First-principles data

Formula & Space group & Case & expt. & Functional & Remark & Result \\
\hline
PbGe7 & P3m1 & - & - & PET-OMAD-S (machine-learned potential) & - & polycrystalline shear modulus in the Voigt-Reuss-Hill approximation 28.06 GPa; E_VRH 71.85 GPa; elastic stiffness c11 92.90 GPa; elastic stiffness c12 37.54 GPa; elastic stiffness c13 29.04 GPa; elastic stiffness c33 114.3 GPa \\
Th2Zn & No. 140 & - & - & PET-OMat-S (machine-learned potential) & - & bulk modulus B_0 67 GPa \\
Ni3AuInBi & No. 156 & - & - & LAK & - & electronic DOS in a window of about ±0.2 eV centered on the Fermi energy 0.418 states/eV per atom \\
Ge4Si & No. 74 & -2.25% biaxial strain in (010), no Poisson relaxation & - & GFN1-xTB (tight binding) & - & ΔE vs. the undeformed cell 13.69 meV/atom; average in-plane stress (σ_xx + σ_yy)/2 (tensile > 0) -4.277 GPa \\
Hf5GaSn3 & No. 193 & - & - & DFT-PBEsol & - & electronic DOS in a window of about ±0.4 eV centered on the Fermi energy 0.550 states/eV per atom \\
hexagonal close-packed ruthenium & - & - & - & DFT (r2SCAN) & - & electronic DOS in a window of about ±0.2 eV centered on the Fermi energy 0.788 states/eV per atom; average Fermi velocity 6.940 10⁵ m/s \\
delafossite CuGaO2 & R-3m & - & - & SCAN & - & conduction-band effective mass 0.48 m_0 \\
Mn3CoCu2Al6 & No. 123 & 5 GPa & - & DFT-PBEsol & - & lattice parameter a 2.792 Å; cell length c 18.64 Å; density ρ 5.860 g/cc; mean nearest-neighbor separation 2.499 Å; shortest Al nearest-neighbour distance 2.426 Å; longest Al bond length in the first coordination shell 2.820 Å \\
Sn2CGe & No. 156 & ε_[0001] = +1%, uniaxial & - & AM05 & - & mean atomic volume 22.5 Å^3/atom \\
W3MoSe8 & Imm2 & -2.25% biaxial strain in the (010) plane, other dimensions held & - & PBE+D3(BJ) & doubtful & harmonic average of the effective mass of holes over crystal directions 0.989 m_0 \\
Zr2TiGeO8 & No. 8 & +1% isotropic strain within the (100) plane & - & DFT (LDA) & - & mean atomic volume 13.0 Å^3/atom \\
SrCaZrTiO6 & No. 113 & - & - & rigid-ion Morse (force field) & - & mean atomic volume 12.7 Å^3/atom \\
NbTaCSi & No. 123 & - & - & DFT-PBE & - & mean atomic volume 14.2 Å^3/atom \\
TaMoSe2Te2 & No. 187 & ε_[1-100] = -2.4%, uniaxial & - & rev-vdW-DF2 & - & mean transverse strain ε_trans 0.625 % \\
HfMoNi & No. 74 & - & - & SevenNet-0 (machine-learned potential) & - & polycrystalline shear modulus in the Voigt-Reuss-Hill approximation 39.45 GPa; E_VRH 110.1 GPa \\
ScPb2SbO6 & P4/mmm & - & - & hybrid DFT (HSE06) & - & calculated smallest valence-to-conduction band gap at the same k-point 3.427 eV \\
VReTe4 & P-6m2 & at 0.5 GPa & - & optB86b-vdW & - & net spin moment 0.14 μB per atom \\
α-Sn & Fd-3m & at 0.5 GPa & - & GFN1-xTB (tight binding) & - & enthalpy with the Pm-3m phase taken as zero 481.0 meV/atom \\
Nb2W2SSe7 & No. 6 & - & - & DFT-PBE & - & electronic DOS in a window of about ±0.4 eV centered on the Fermi energy 0.441 states/eV per atom \\
zirconium nitride & No. 194 & - & - & rSCAN & doubtful & average Fermi velocity 4.667 10⁵ m/s \\
TiTaRu2 & No. 123 & +1% isotropic strain within the (001) plane & - & DFT (r2SCAN) & - & mean atomic volume 15.2 Å^3/atom \\
GaAl2B3N6 & No. 8 & ε_[010] = -0.75%, uniaxial & - & PBE+D3(BJ) & - & mean atomic volume 8.8 Å^3/atom \\
lanthanum copper oxyselenide & No. 129 & - & LaCuOSe (P4/nmm): hole mass 1.6 m_e (film, 1.7e+21 carriers per cm³, Mg-doped, degenerate, Drude analysis with Hall data, free-carrier absorption) & DFT (r2SCAN) & - & harmonic average of the effective mass of holes over crystal directions 0.676 m_0 \\
CaMgNH & No. 119 & - & - & DFT-PBE & - & mean atomic volume 13.6 Å^3/atom \\
Cs2Au2Br3Cl3 & No. 42 & -3.6% isotropic strain within the (100) plane & - & DFT-PBE & - & lattice parameter a 11.33 Å; unit-cell edge length b 11.27 Å; cell length c 10.49 Å; density ρ 4.984 g/cc \\
MgZnSe2 & P3m1 & +0.8% biaxial strain in the (0001) plane & - & PBEsol+D3(BJ) & - & mean atomic volume 24.4 Å^3/atom \\
GeSi3 & C2/m & -1.5% uniaxial strain along [100] & - & GFN1-xTB (tight binding) & - & ΔE vs. the undeformed cell 2.087 meV/atom; uniaxial stress (tension positive) -1.980 GPa \\
GdGa3O6 & Cm & on the lattice of InGa3O6 & - & rSCAN & - & conduction-band effective mass 0.31 m_0 \\
Fe2RhO4 & Fd-3m & - & - & PBE+U & - & ΔE_f -1.24 eV atom⁻¹ \\
TaMoSe4 & No. 187 & - & - & vdW-DF-cx & doubtful: it includes the strain energy of another functional's geometry & ΔE_f -0.72 eV atom⁻¹ \\
Mo2Fe & No. 69 & - & - & vdW-DF-C09 & - & calculated bandgap 0.00 eV \\
LiYTe2 & No. 166 & at the lattice parameters of LiSbTe2 & - & PET-OMat-S (machine-learned potential) & - & lowest optical-branch frequency at the BZ center (negative for an imaginary mode) 87.95 cm^-1 \\